Relaxed structures from a DFT study of an As vacancy near the interface of Al2O3 on As-terminated GaAs(001)

They can include metastable forms and reference structures, such as a clean host or a free molecule. Learned potentials proposed many of the starting structures, and made any amorphous part.

A periodic cell (Al56As55Ga48H4O78, charge +2, net moment 1 μB), relaxed in HSE06:
241
Lattice="11.3358 0 0 0 11.3358 0 -0.0883 -0.3394 31.3893" pbc="T T T"
As 9.615 3.475 0.029
As 3.607 3.524 0.268
As 1.094 6.517 0.253
As 7.543 7.338 0.307
As 0.855 0.404 0.371
H 0.03 5.467 0.529
As 10.321 10.045 0.552
As 4.85 10.167 0.735
As 6.547 0.592 0.913
Ga 8.575 5.301 1.357
Ga 11.164 2.536 1.594
Ga 5.37 2.689 1.73
Ga 2.695 5.288 1.67
Ga 0.029 8.082 1.778
Ga 5.89 8.19 1.861
Ga 2.747 11.031 1.867
Ga 8.566 10.961 2.062
As 7.069 3.988 2.974
As 4.222 6.757 3.032
As 1.311 3.865 3.14
As 9.832 6.695 3.098
As 1.428 9.498 3.233
As 4.116 1.179 3.267
As 9.935 1.182 3.277
As 7.133 9.558 3.436
Ga 8.406 2.597 4.538
Ga 5.634 5.333 4.45
Ga 11.256 5.309 4.524
Ga 2.859 8.091 4.591
Ga -0.002 10.991 4.602
Ga 5.591 11.054 4.63
Ga 2.699 2.553 4.658
Ga 8.55 8.067 4.679
As 7.044 1.142 5.997
As 9.848 3.94 6.016
As 4.216 3.968 5.977
As 1.374 6.703 5.978
As 7.02 6.695 5.998
As 4.203 9.581 6.021
As 9.93 9.569 6.038
As 1.364 1.069 6.068
Ga 5.601 2.528 7.39
Ga 11.258 2.496 7.424
Ga 2.775 5.322 7.411
Ga 8.436 5.335 7.418
Ga 0.021 8.159 7.412
Ga 5.651 8.162 7.375
Ga 8.487 11.038 7.38
Ga 2.797 10.993 7.456
As 4.226 1.105 8.842
As 1.361 3.905 8.848
As 9.89 6.73 8.836
As 4.181 6.816 8.823
As 7.018 9.626 8.807
As 9.868 1.086 8.873
As 7.068 3.898 8.859
As 1.391 9.559 8.873
Ga 5.374 5.128 10.022
Ga 8.672 8.412 10.056
Ga 2.777 2.48 10.258
Ga 8.444 2.469 10.311
Ga -0.023 5.338 10.277
Ga 2.79 8.181 10.322
Ga 11.298 10.977 10.257
Ga 5.646 11.054 10.273
As 1.388 1.035 11.664
As 7.089 1.053 11.745
As 4.203 3.92 11.72
As 9.83 3.967 11.681
As 1.398 6.708 11.706
As 4.26 9.604 11.664
As 9.881 9.58 11.764
Ga 11.258 2.455 13.012
Ga 5.739 8.23 13.042
Ga 5.705 2.546 13.085
Ga 11.289 8.075 13.104
Ga 2.843 11.006 13.135
Ga 2.803 5.332 13.177
Ga 8.489 10.995 13.24
Ga 8.664 5.126 13.496
As 1.369 3.776 14.428
As 4.357 6.802 14.449
As 1.396 9.494 14.444
As 9.977 1.087 14.542
As 4.263 1.191 14.462
As 7.067 9.528 14.618
As 7.01 3.858 14.709
As 9.943 6.778 14.718
Ga 11.271 5.036 15.94
Ga 2.889 8.195 15.872
Ga 0.132 10.961 15.918
Ga 5.67 11.146 15.891
Ga 2.809 2.493 15.98
Ga 5.512 5.341 16.049
Ga 8.568 2.395 16.112
Ga 8.534 8.248 16.194
As 1.979 6.09 16.959
As 3.72 10.212 17.143
As 9.565 10.197 17.163
As 1.885 0.606 17.377
As 3.711 4.356 17.414
As 7.03 1.041 17.528
As 10.154 3.584 17.505
As 7.069 6.678 17.527
H 5.941 2.143 17.642
H 1.554 6.421 18.364
Al 8.714 5.185 18.613
Al 10.018 9.837 19.447
Al 4.234 10.24 19.519
O 9.743 6.089 19.709
Al 6.377 7.374 19.754
O 10.878 8.32 19.948
O 5.041 8.697 20.006
O 5.317 0.265 20.1
O 8.196 4.302 20.146
O 8.379 10.114 20.121
O 2.212 7.45 20.245
O 2.556 10.281 20.16
O 2.723 1.951 20.275
Al 7.257 0.097 20.372
O 5.476 3.224 20.429
Al 1.17 9.046 20.405
O 0.057 10.634 20.424
Al 1.475 0.541 20.464
O 5.114 6.232 20.461
O 8.245 1.573 20.573
Al 4.44 1.77 20.597
O 0.256 1.934 20.624
O 0.357 4.604 20.635
Al 3.921 7.524 20.718
Al 7.246 3.047 20.828
O 2.842 4.649 20.82
Al 1.548 5.873 20.833
O 7.738 7.723 20.802
Al 9.89 4.738 20.949
Al 9.589 7.401 20.931
Al 1.531 3.236 20.965
Al 4.591 4.67 21.156
Al 9.981 1.638 21.307
Al 7.863 9.198 21.896
O 9.683 3.247 22.073
O 9.601 8.882 22.146
O 9.735 6.038 22.187
O 1.051 9.023 22.176
O 7.21 10.885 22.153
O 1.782 0.593 22.306
O 4.399 1.681 22.36
O 3.754 7.7 22.448
Al 10.927 10.098 22.408
O 10.142 0.378 22.508
O 1.323 6.342 22.536
O 7.008 2.887 22.598
O 1.477 3.419 22.902
O 4.85 4.502 22.866
O 4.156 10.225 22.918
Al 3.417 0.368 23.047
Al 2.065 7.891 23.036
O 6.671 8.493 23.175
Al 4.931 8.79 23.28
Al 8.563 3.041 23.43
Al 5.448 2.596 23.455
Al 1.349 1.775 23.588
Al 1.307 5.031 23.728
Al 7.516 0.205 23.782
Al 9.531 5.914 23.916
O 8.641 1.528 24.241
O 11.207 10.312 24.202
O 6.011 0.92 24.37
O 8.482 4.491 24.371
O 2.743 1.113 24.511
O 8.751 7.377 24.464
Al 10.05 0.389 24.55
O -0.033 1.78 24.62
Al 4.602 5.036 24.603
O 2.761 5.582 24.597
O 8.662 10.393 24.574
O 11.093 5.341 24.662
O 2.06 8.475 24.682
Al 6.735 7.647 24.832
O 4.924 8.229 24.948
O 4.962 3.304 24.96
O 6.279 5.918 25.027
Al 9.116 8.866 25.354
Al 0.779 9.505 25.416
Al 7.49 4.875 25.839
Al 3.482 8.988 25.819
O 4.241 10.583 25.942
Al 5.601 0.352 26.002
Al 2.853 0.527 26.197
O 7.572 8.498 26.272
O 10.728 8.732 26.3
Al -0.018 1.967 26.398
Al 2.736 6.015 26.383
O 1.913 10.326 26.414
O 10.305 0.5 26.512
O 4.15 5.021 26.489
Al 10.82 5.102 26.498
O 8.984 5.596 26.604
Al 4.734 3.371 26.734
O 4.452 1.499 26.841
O 1.704 1.849 26.83
O 6.98 0.04 26.924
O 10.62 3.446 26.981
O 6.553 3.823 26.971
O 1.141 5.594 26.961
O 3.169 7.665 26.973
Al 7.712 8.385 27.997
Al 11.114 8.668 28.115
Al 10.327 0.3 28.279
O 3.778 3.14 28.425
Al 8.828 5.634 28.378
O 7.426 6.722 28.5
Al 6.938 0.122 28.635
Al 1.713 2.338 28.572
O 10.55 5.498 28.64
O 9.405 8.591 28.626
Al 4.447 1.385 28.741
O 11.203 1.753 28.738
Al 6.81 3.558 28.738
O 1.04 7.604 28.685
O 0.188 10.324 28.675
Al 2.956 7.694 28.764
O 8.479 4.008 28.884
Al 1.049 5.722 28.883
O 5.141 -0.252 28.995
O 6.239 1.913 28.991
Al 10.547 3.524 29.041
O 8.796 0.003 29.112
O 2.663 0.882 29.079
O 1.065 3.881 29.142
O 2.908 5.886 29.079
O 7.106 9.521 29.225
O 4.838 7.779 29.302
O 5.667 4.849 29.417
O 2.94 9.415 29.383
Al 1.751 10.733 29.543
Al 3.906 4.48 29.624
Al 6.105 6.562 29.74
Al 4.756 9.536 29.732
Al 8.795 9.721 29.949
H 6.829 0.432 30.85

A periodic cell (Al56As55Ga48H4O78, charge -1), relaxed in HSE06:
241
Lattice="11.3358 0 0 0 11.3358 0 -0.0883 -0.3394 31.3893" pbc="T T T"
As 9.606 3.501 0.04
As 3.602 3.555 0.27
As 1.083 6.54 0.257
As 7.514 7.364 0.322
As 0.84 0.426 0.386
H 0.019 5.485 0.508
As 10.304 10.064 0.567
As 4.831 10.187 0.747
As 6.531 0.611 0.924
Ga 8.55 5.323 1.402
Ga 11.132 2.569 1.649
Ga 2.677 5.308 1.703
Ga 5.353 2.714 1.765
Ga 0.007 8.091 1.808
Ga 5.859 8.211 1.904
Ga 2.725 11.047 1.902
Ga 8.544 10.975 2.099
As 7.046 4.014 3.008
As 9.803 6.714 3.126
As 4.192 6.775 3.076
As 1.286 3.895 3.176
As 4.098 1.199 3.289
As 9.904 1.203 3.316
As 1.405 9.51 3.256
As 7.107 9.582 3.474
Ga 5.623 5.367 4.525
Ga 8.373 2.621 4.612
Ga 11.223 5.334 4.594
Ga 2.687 2.575 4.703
Ga 2.809 8.101 4.665
Ga 8.507 8.073 4.743
Ga 11.305 10.997 4.653
Ga 5.575 11.092 4.706
As 4.197 3.987 6.015
As 1.337 1.09 6.092
As 7.011 1.193 6.08
As 9.799 3.982 6.081
As 1.307 6.727 6.054
As 7.001 6.707 6.082
As 4.186 9.587 6.055
As 9.896 9.579 6.076
Ga 8.444 11.03 7.449
Ga 11.225 2.518 7.47
Ga 5.603 2.629 7.525
Ga 2.76 5.348 7.465
Ga 11.228 8.14 7.543
Ga 5.609 8.181 7.489
Ga 2.774 11.002 7.488
Ga 8.405 5.351 7.588
As 4.199 1.124 8.858
As 9.838 1.104 8.905
As 1.333 3.92 8.878
As 4.173 6.751 8.871
As 1.344 9.574 8.878
As 7.058 9.602 8.87
As 9.73 6.829 9.04
As 6.946 4.044 9.055
Ga 5.626 11.026 10.249
Ga 2.767 2.49 10.297
Ga 8.378 2.5 10.32
Ga 11.272 5.381 10.289
Ga 2.785 8.186 10.277
Ga 11.278 10.981 10.296
Ga 5.558 5.571 10.587
Ga 8.231 8.23 10.623
As 4.361 9.466 11.635
As 1.446 0.973 11.679
As 4.184 3.89 11.705
As 9.877 3.902 11.695
As 1.428 6.687 11.716
As 7.094 1.009 11.755
As 9.903 9.601 11.762
Ga 6.118 7.633 12.094
Ga -0.026 2.389 13.035
Ga 5.684 2.512 13.055
Ga -0.034 8.078 13.069
Ga 2.953 10.897 13.111
Ga 2.869 5.302 13.21
Ga 8.488 10.915 13.287
Ga 8.757 5.019 13.55
As 4.559 6.83 14.254
As 6.968 9.331 14.419
As 1.451 9.445 14.434
As 4.324 1.115 14.484
As 1.391 3.743 14.455
As 9.995 1.045 14.57
As 7.039 3.779 14.723
As 9.979 6.754 14.725
Ga 3.03 8.11 15.724
Ga 5.755 10.982 15.824
Ga 5.513 5.334 15.946
Ga 0.183 10.919 15.901
Ga 2.856 2.441 15.966
Ga -0.028 5.016 15.965
Ga 8.476 8.28 16.07
Ga 8.606 2.346 16.151
As 2.071 6.055 16.909
As 3.755 10.136 17.115
As 9.61 10.143 17.133
As 1.935 0.548 17.386
As 3.777 4.316 17.38
As 7.074 0.912 17.543
As 7.061 6.687 17.496
As 10.149 3.596 17.555
H 5.953 1.975 17.703
H 1.713 6.453 18.322
Al 8.698 5.221 18.593
Al 10.054 9.825 19.401
Al 4.247 10.24 19.467
O 9.738 6.114 19.704
Al 6.4 7.379 19.717
O 10.91 8.322 19.972
O 5.07 8.715 20.017
O 5.301 0.272 20.079
O 8.433 10.124 20.122
Al 7.287 0.123 20.221
O 8.182 4.344 20.162
O 2.236 7.472 20.25
O 2.586 10.288 20.174
O 2.73 1.981 20.269
Al 1.493 0.557 20.4
O 5.482 3.23 20.423
Al 1.199 9.064 20.399
O 0.075 10.642 20.418
O 5.129 6.244 20.461
O 8.266 1.599 20.552
Al 4.447 1.774 20.567
O 0.268 1.95 20.605
O 0.362 4.627 20.63
Al 3.949 7.543 20.707
Al 7.252 3.06 20.806
O 2.845 4.668 20.812
Al 1.556 5.897 20.807
O 7.744 7.745 20.795
Al 1.535 3.256 20.939
Al 9.888 4.757 20.919
Al 9.593 7.42 20.925
Al 4.596 4.68 21.128
Al 9.989 1.656 21.276
Al 7.88 9.248 21.841
O 9.698 3.263 22.059
O 7.21 10.922 22.094
O 9.744 6.05 22.18
O 9.608 8.899 22.153
O 1.07 9.047 22.174
O 1.781 0.615 22.281
O 4.407 1.686 22.342
O 3.776 7.717 22.442
Al 10.938 10.12 22.372
O 10.154 0.402 22.493
O 1.336 6.362 22.521
O 7.013 2.903 22.584
O 4.847 4.509 22.849
O 1.476 3.438 22.892
Al 3.407 0.389 23.022
Al 2.083 7.91 23.016
O 4.125 10.233 22.996
O 6.688 8.533 23.169
Al 4.948 8.809 23.27
Al 5.45 2.611 23.432
Al 8.571 3.06 23.404
Al 1.344 1.791 23.562
Al 7.517 0.225 23.724
Al 1.309 5.051 23.709
Al 9.538 5.929 23.903
O 8.642 1.546 24.216
O 11.203 10.325 24.182
O 6.022 0.934 24.357
O 8.49 4.504 24.36
Al 10.049 0.406 24.52
O 2.742 1.138 24.494
O 8.756 7.388 24.46
O -0.03 1.791 24.608
Al 4.604 5.048 24.583
O 2.764 5.592 24.587
O 8.658 10.42 24.552
O 11.1 5.363 24.657
O 2.061 8.472 24.673
Al 6.748 7.669 24.814
O 4.973 3.319 24.947
O 4.937 8.244 24.941
O 6.287 5.935 25.009
Al 9.121 8.893 25.327
Al 0.782 9.515 25.388
Al 7.495 4.89 25.825
Al 3.488 9.01 25.798
Al 5.613 0.373 25.992
O 4.252 10.602 25.956
Al 2.858 0.546 26.179
O 7.583 8.523 26.26
O 10.73 8.755 26.285
Al -0.017 1.982 26.386
Al 2.74 6.034 26.374
O 1.918 10.344 26.375
O 10.304 0.519 26.505
O 4.155 5.038 26.472
Al 10.825 5.12 26.499
O 8.983 5.612 26.596
Al 4.739 3.389 26.723
O 4.457 1.522 26.831
O 1.706 1.863 26.822
O 6.981 0.069 26.932
O 10.622 3.462 26.962
O 6.556 3.843 26.961
O 1.147 5.613 26.955
O 3.173 7.686 26.958
Al 7.721 8.414 27.987
Al 11.117 8.698 28.103
Al 10.328 0.323 28.275
O 3.774 3.164 28.416
Al 8.826 5.657 28.372
O 7.427 6.751 28.494
Al 6.936 0.138 28.645
Al 1.715 2.36 28.567
O 10.55 5.52 28.623
O 9.411 8.618 28.618
Al 4.445 1.407 28.74
O 11.204 1.776 28.731
Al 6.805 3.584 28.736
O 1.04 7.629 28.666
O 0.196 10.351 28.661
Al 2.959 7.72 28.751
O 8.473 4.034 28.875
Al 1.05 5.748 28.892
O 5.136 -0.23 28.998
O 6.232 1.94 28.985
O 8.8 0.025 29.11
O 2.661 0.901 29.073
Al 10.549 3.541 29.071
O 1.065 3.903 29.133
O 2.911 5.91 29.065
O 7.114 9.55 29.211
O 4.833 7.811 29.289
O 5.663 4.88 29.398
O 2.928 9.44 29.376
Al 3.905 4.501 29.631
Al 1.741 10.761 29.572
Al 6.104 6.595 29.745
Al 4.736 9.563 29.749
Al 8.795 9.741 29.96
H 6.827 0.431 30.857

A periodic cell (Al56As55Ga48H4O78, net moment 1 μB), relaxed in HSE06:
241
Lattice="11.3358 0 0 0 11.3358 0 -0.0883 -0.3394 31.3893" pbc="T T T"
As 9.608 3.481 0.039
As 3.606 3.54 0.27
As 1.088 6.524 0.257
As 7.515 7.337 0.326
As 0.842 0.408 0.384
H 0.024 5.47 0.511
As 10.307 10.048 0.564
As 4.834 10.17 0.747
As 6.533 0.594 0.924
Ga 8.555 5.299 1.398
Ga 11.137 2.548 1.64
Ga 2.683 5.293 1.696
Ga 5.357 2.697 1.758
Ga 0.009 8.076 1.802
Ga 5.859 8.189 1.896
Ga 2.728 11.03 1.898
Ga 8.547 10.958 2.091
As 7.05 3.991 3.01
As 9.813 6.694 3.124
As 4.188 6.762 3.077
As 1.293 3.877 3.167
As 4.102 1.182 3.285
As 9.909 1.182 3.31
As 1.403 9.495 3.256
As 7.113 9.556 3.462
Ga 5.625 5.352 4.508
Ga 8.379 2.594 4.603
Ga 11.241 5.318 4.582
Ga 11.306 10.982 4.649
Ga 2.689 2.56 4.691
Ga 2.802 8.086 4.662
Ga 8.516 8.055 4.729
Ga 5.577 11.061 4.678
As 4.197 3.978 6.004
As 4.183 9.577 6.045
As 1.343 1.074 6.086
As 7.021 1.14 6.058
As 9.82 3.959 6.061
As 1.308 6.714 6.069
As 7.004 6.694 6.067
As 9.9 9.558 6.077
Ga 11.239 2.504 7.457
Ga 5.595 2.572 7.457
Ga 2.778 5.34 7.469
Ga 8.428 5.335 7.537
Ga 5.614 8.175 7.458
Ga 2.772 10.988 7.481
Ga 8.453 10.997 7.454
Ga 11.224 8.131 7.554
As 4.192 1.125 8.845
As 9.858 1.077 8.89
As 1.334 3.924 8.87
As 7.002 3.944 8.943
As 4.207 6.762 8.879
As 1.365 9.549 8.889
As 7.027 9.586 8.881
As 9.698 6.806 9.045
Ga 5.62 11.051 10.24
Ga 2.778 2.513 10.282
Ga 8.412 2.472 10.298
Ga 11.268 5.378 10.277
Ga 2.812 8.175 10.302
Ga 11.272 10.95 10.285
Ga 5.671 5.466 10.394
Ga 8.134 8.167 10.612
As 1.417 1.002 11.653
As 7.099 1.023 11.743
As 4.244 3.932 11.67
As 9.867 3.913 11.677
As 1.419 6.697 11.706
As 4.318 9.555 11.655
As 9.853 9.553 11.735
Ga 6.135 8.072 12.565
Ga -0.023 2.426 13.019
Ga 5.704 2.538 13.045
Ga 11.295 8.092 13.062
Ga 2.904 10.972 13.102
Ga 2.885 5.32 13.151
Ga 8.541 10.97 13.245
Ga 8.738 5.046 13.507
As 4.556 6.837 14.249
As 1.416 3.776 14.424
As 1.44 9.479 14.41
As 4.307 1.163 14.458
As 7.061 9.452 14.509
As 10.019 1.075 14.56
As 7.051 3.803 14.706
As 9.979 6.758 14.7
Ga 3.029 8.159 15.693
Ga 5.714 11.067 15.841
Ga -0.015 5.036 15.938
Ga 5.547 5.353 15.942
Ga 0.186 10.936 15.902
Ga 2.857 2.479 15.959
Ga 8.615 2.37 16.133
Ga 8.534 8.249 16.114
As 2.08 6.107 16.862
As 3.752 10.164 17.108
As 9.61 10.16 17.131
As 1.938 0.579 17.372
As 3.781 4.369 17.355
As 7.072 0.96 17.526
As 10.179 3.603 17.526
As 7.08 6.685 17.497
H 5.966 2.041 17.672
H 1.751 6.556 18.262
Al 8.719 5.206 18.59
Al 10.046 9.826 19.407
Al 4.247 10.236 19.471
O 9.747 6.103 19.704
Al 6.397 7.374 19.72
O 10.901 8.319 19.957
O 5.062 8.703 19.999
O 5.312 0.266 20.076
O 8.197 4.322 20.144
O 8.418 10.115 20.112
O 2.229 7.455 20.24
O 2.58 10.279 20.157
Al 7.281 0.109 20.268
O 2.734 1.968 20.266
Al 1.492 0.548 20.416
O 5.485 3.225 20.419
Al 1.191 9.054 20.393
O 0.074 10.636 20.41
O 5.13 6.237 20.455
O 8.264 1.586 20.552
Al 4.45 1.768 20.573
O 0.269 1.941 20.606
O 0.366 4.616 20.628
Al 3.942 7.532 20.702
Al 7.256 3.053 20.806
O 2.85 4.658 20.809
Al 1.559 5.883 20.82
O 7.745 7.733 20.791
Al 1.539 3.244 20.945
Al 9.894 4.747 20.926
Al 9.595 7.41 20.924
Al 4.601 4.674 21.134
Al 9.992 1.645 21.282
Al 7.877 9.226 21.855
O 9.697 3.253 22.059
O 9.609 8.889 22.145
O 7.215 10.906 22.105
O 9.744 6.042 22.179
O 1.067 9.035 22.167
O 1.788 0.603 22.283
O 4.411 1.68 22.343
O 3.771 7.708 22.435
Al 10.938 10.108 22.38
O 10.155 0.389 22.491
O 1.336 6.351 22.527
O 7.017 2.895 22.582
O 1.481 3.427 22.892
O 4.853 4.503 22.852
Al 3.417 0.378 23.026
Al 2.081 7.901 23.018
O 4.142 10.227 22.956
O 6.686 8.516 23.167
Al 4.945 8.797 23.268
Al 5.455 2.602 23.436
Al 8.573 3.049 23.409
Al 1.35 1.78 23.567
Al 7.521 0.213 23.738
Al 1.312 5.04 23.717
Al 9.539 5.92 23.905
O 8.646 1.534 24.218
O 11.21 10.316 24.184
O 6.024 0.924 24.357
O 8.49 4.495 24.361
Al 10.054 0.395 24.529
O 2.747 1.123 24.495
O 8.757 7.38 24.458
O -0.026 1.782 24.609
Al 4.607 5.039 24.589
O 2.767 5.583 24.59
O 8.663 10.405 24.555
O 11.1 5.351 24.656
O 2.064 8.47 24.671
Al 6.746 7.656 24.818
O 4.974 3.308 24.948
O 4.934 8.232 24.937
O 6.288 5.924 25.013
Al 9.121 8.879 25.336
Al 0.784 9.508 25.395
Al 7.497 4.879 25.829
Al 3.489 8.997 25.802
O 4.253 10.59 25.942
Al 5.613 0.36 25.991
Al 2.86 0.534 26.181
O 7.581 8.508 26.263
O 10.732 8.744 26.286
Al -0.013 1.971 26.388
Al 2.743 6.02 26.379
O 1.922 10.332 26.385
O 10.309 0.506 26.502
O 4.158 5.025 26.476
Al 10.826 5.108 26.497
O 8.986 5.602 26.598
Al 4.741 3.375 26.725
O 4.459 1.507 26.831
O 1.71 1.852 26.821
O 6.983 0.051 26.927
O 10.623 3.451 26.963
O 6.559 3.828 26.961
O 1.147 5.6 26.955
O 3.175 7.673 26.961
Al 7.72 8.398 27.991
Al 11.12 8.682 28.105
Al 10.331 0.309 28.272
O 3.777 3.148 28.416
Al 8.829 5.642 28.375
O 7.43 6.735 28.498
Al 6.939 0.125 28.64
Al 1.719 2.347 28.566
O 10.552 5.505 28.629
O 9.413 8.604 28.618
Al 4.447 1.392 28.74
O 11.207 1.763 28.727
Al 6.81 3.567 28.735
O 1.043 7.614 28.67
O 0.196 10.337 28.663
Al 2.961 7.705 28.754
O 8.478 4.017 28.876
Al 1.051 5.733 28.891
O 5.139 -0.246 28.996
O 6.236 1.923 28.984
O 8.803 0.014 29.105
O 2.663 0.888 29.074
Al 10.55 3.529 29.065
O 1.067 3.889 29.135
O 2.913 5.895 29.065
O 7.117 9.535 29.215
O 4.837 7.795 29.293
O 5.666 4.862 29.399
O 2.932 9.425 29.378
Al 3.908 4.486 29.628
Al 1.745 10.746 29.566
Al 6.106 6.575 29.746
Al 4.74 9.548 29.747
Al 8.801 9.732 29.953
H 6.826 0.417 30.858
